Computed values

## reaction Ru(C2H5)Cp(CO)2* → Ru(C2H4)Cp(CO)2* + H* on Ru(0001) precovered with 10.1 H per nm², in-plane cell area 1.59 nm²
harmonic transition-state theory on RPBE//rev-vdW-DF2 results
remark: the search may have missed a lower arrangement of the layer; may be too fast, as any rise to the separated fragments isn't counted
log10(k_1/s⁻¹), forward step, T = 200 °C: 1.5
log10(k_1/s⁻¹), forward step, T = 300 °C: 3.4
log10(k_1/s⁻¹), forward step, T = 400 °C: 4.7
log₁₀ of the reaction probability per gas-surface collision at 300 °C, without blocking by the layer: -16.1